Calculated properties

According to DFT (LDA), NiRu2 (space group P-3m1) (using the NiCu2 cell parameters) has a density of states within about 0.2 eV of the Fermi energy of 1.243 states/eV per atom and a Fermi velocity averaged over the Fermi surface of 3.988 10⁵ m/s.
According to DFT (LDA), YAuAgIn (space group F-43m) has a density of states within about 0.2 eV of the Fermi energy of 0.384 states/eV per atom and a Fermi velocity averaged over the Fermi surface of 7.495 10⁵ m/s.
At the DFT-r2SCAN level, Ni2Ga2Al (space group P-3m1) (under biaxial strain of -1% in the (0001) plane) shows a density of states within about 0.2 eV of the Fermi energy of 0.239 states/eV per atom, an energy difference ΔE with respect to the unstrained lattice of 2.776 meV atom⁻¹ and an average in-plane stress (tensile positive) of -3.381 GPa.
At the r2SCAN+SOC level, YAu2Si2 (space group I4/mmm) shows a density of states within about 0.2 eV of the Fermi energy of 0.232 states/eV per atom.
According to DFT-r2SCAN, TlPd5As (space group P4/mmm) has a density of states within about 0.2 eV of the Fermi energy of 0.157 states/eV per atom.
According to DFT-PBEsol, MnGaSn (space group I4mm) (remark: not the ground state) has a density of states within about 0.2 eV of the Fermi energy of 0.667 states/eV per atom, a Fermi velocity averaged over the Fermi surface of 3.560 10⁵ m/s, a spin polarisation in the vicinity of the Fermi level of -19.27 %, a G_VRH of 40.67 GPa, an aggregate Young's modulus Y (VRH) of 104.4 GPa and a second-order elastic constant C11 of 120.4 GPa.
At the vdW-DF3-opt2 level, Co2Al2Si (space group P-3m1) (under uniaxial strain of +2% in the [0001] direction) shows a density of states within about 0.2 eV of the Fermi energy of 0.598 states/eV per atom, an energy difference ΔE with respect to the unstrained lattice of 3.497 meV atom⁻¹ and a σ (uniaxial, tension positive) of 4.696 GPa.
According to revTPSS, CaAlNbIr2 (space group I-4m2) has a density of states within about 0.2 eV of the Fermi energy of 0.763 states/eV per atom.
At the PBEsol+U+SOC level, Ba2Mn3As2O2 (space group I-4m2) shows a density of states within about 0.2 eV of the Fermi energy of 0.075 states/eV per atom, a largest single-site spin moment (m_max) of 4.565 μ_B and a largest orbital moment magnitude on any atom of 0.010 μ_B.
According to SCAN, NbCo2Cu (space group Fm-3m) (+1.5% biaxial strain in the (001) plane) has a density of states within about 0.2 eV of the Fermi energy of 0.334 states/eV per atom, a Fermi velocity averaged over the Fermi surface of 3.319 10⁵ m/s, an energy difference ΔE with respect to the unstrained lattice of 2.839 meV atom⁻¹ and an average in-plane stress (tensile positive) of 2.942 GPa.
At the vdW-DF-cx level, BaSrPdAg (space group Amm2) (under biaxial strain of -1% in the (001) plane) shows a density of states within about 0.2 eV of the Fermi energy of 0.491 states/eV per atom, a Fermi velocity averaged over the Fermi surface of 5.217 10⁵ m/s, an energy difference ΔE with respect to the unstrained lattice of 1.220 meV atom⁻¹ and an average in-plane stress (tensile positive) of -0.644 GPa.
According to DFT-PBEsol, Ba2Au3Ga (space group Pmm2) has a density of states within about 0.2 eV of the Fermi energy of 0.558 states/eV per atom, a G_VRH of 18.01 GPa, an aggregate Young's modulus Y (VRH) of 48.40 GPa, an isotropic Poisson ratio (VRH) of 0.343, a longitudinal acoustic velocity (polycrystalline average) of 2.807 km/s and a transverse sound velocity vt of the polycrystalline aggregate of 1.371 km/s.